We ran OFR2 on hexagonal Ti<sub>4</sub>MgC<sub>2</sub>P (P-6m2, hexagonal) and found that its enthalpy of formation is -0.84 eV/atom.

When orthorhombic MgCd<sub>3</sub>STe<sub>3</sub> (Amm2, orthorhombic) is calculated with PET-OMat-S (machine-learned potential), the enthalpy of formation is -0.59 eV/atom.

When tetragonal Mg<sub>2</sub>ZrPt<sub>4</sub>Ge (P4/mmm, tetragonal) is calculated with rVV10, the enthalpy of formation is -0.74 eV/atom.

We ran PET-OMat-S (machine-learned potential) on cubic NbZnCu<sub>4</sub> (F-43m, cubic) and found that its enthalpy of formation is 0.10 eV/atom.

When monoclinic InGa<sub>2</sub>PSb<sub>2</sub> (Cm, monoclinic) is calculated with vdW-DF3-opt1 (remark: doubtful: it includes the strain energy of another functional's geometry), the enthalpy of formation is -0.14 eV/atom.

When rhombohedral Cu<sub>3</sub>NbS<sub>3</sub>Se (R3m, rhombohedral) is calculated with r²SCAN+rVV10 (remark: doubtful: it includes the strain energy of another functional's geometry), the enthalpy of formation is -0.71 eV/atom.

When monoclinic Rb<sub>4</sub>AuICl<sub>2</sub> (P2/m, monoclinic) is calculated with MACE-MPA-0 (machine-learned potential), the enthalpy of formation is -1.49 eV/atom.

When Mg2ZnCdSe4 (Cm) is calculated with hybrid DFT (HSE06), the enthalpy of formation is -1.11 eV/atom.

When tetragonal LiLa<sub>2</sub>AgO<sub>2</sub>Se<sub>2</sub> (P-4m2, tetragonal) is calculated with DFT (PBEsol), the enthalpy of formation is -2.26 eV/atom.

We ran DFT (r2SCAN) on triclinic BeCu<sub>2</sub>GeTeSe<sub>3</sub> (P1, triclinic) and found that its enthalpy of formation is -0.38 eV/atom.

When tetragonal Ta<sub>2</sub>RhPd (P4/mmm, tetragonal) is calculated with hybrid DFT (HSE06), the enthalpy of formation is -0.49 eV/atom.

When cubic CrCu<sub>3</sub> (Pm-3m, cubic) is calculated with PET-OMat-S (machine-learned potential), the enthalpy of formation is 0.24 eV/atom.

When monoclinic MgAg<sub>2</sub>SiSSe<sub>3</sub> (Cm, monoclinic) is calculated with hybrid DFT (HSE06), the enthalpy of formation is -0.66 eV/atom.

When orthorhombic BaN<sub>6</sub> (Fddd, orthorhombic) is calculated with DFT (r2SCAN), the enthalpy of formation is -0.23 eV/atom. In the lab, BaN6 (P21/m) shows a formation enthalpy of -22.2 kJ/mol (298 K).

We ran hybrid DFT (HSE06) on monoclinic Rh<sub>3</sub>PdGa<sub>2</sub> (P2/m, monoclinic) and found that its enthalpy of formation is -0.62 eV/atom.

We ran DFT (PBEsol) on monoclinic B<sub>2</sub>In<sub>2</sub>PAs<sub>3</sub> (Cm, monoclinic) and found that its enthalpy of formation is 0.22 eV/atom.

We ran revTPSS on cubic ScZrRuCu (F-43m, cubic) and found that its enthalpy of formation is -0.37 eV/atom.

When cubic HfPt<sub>3</sub>B (Pm-3m, cubic) is calculated with DFT (PBEsol), the enthalpy of formation is -0.43 eV/atom.

When full-Heusler MnRh<sub>2</sub>Sb (Fm-3m, cubic) is calculated with optB86b-vdW, the enthalpy of formation is -0.24 eV/atom.

When orthorhombic FrPdO<sub>2</sub> (Cmcm, orthorhombic) is calculated with DFT (r2SCAN), the enthalpy of formation is -0.90 eV/atom.

When orthorhombic Ta<sub>2</sub>HfW<sub>5</sub> (Pmm2, orthorhombic) is calculated with PET-OMAD-S (machine-learned potential), the enthalpy of formation is 0.12 eV/atom.

When orthorhombic LiCa<sub>2</sub>Mg<sub>3</sub>Au<sub>6</sub> (Cmmm, orthorhombic) is calculated with DFT (PBEsol) (remark: doubtful: it relaxed to a cell whose proportions differ from the given one's by over 8%), the enthalpy of formation is -0.61 eV/atom.

When hexagonal ZrIrAl (P6<sub>3</sub>/mmc, hexagonal) is calculated with rev-vdW-DF2, the enthalpy of formation is -0.73 eV/atom.

When rhombohedral Al<sub>7</sub>As<sub>6</sub>Sb (R3m, rhombohedral) is calculated with r²SCAN+D3(BJ)-ATM (remark: doubtful: it includes the strain energy of another functional's geometry), the enthalpy of formation is -0.53 eV/atom.